r²SCAN gives an In atom (bonded to 5 O at 2.08 to 2.25 Å) in amorphous InGaZnO4 of low density (5.24 g/cm³) (defect-free, quenched sample 7) (remark: such values missed their lab check, which had only other elements; a learned potential made the glass) a ¹¹⁵In NQCC (C_Q) of 222 MHz and an electric field gradient asymmetry parameter of 0.35.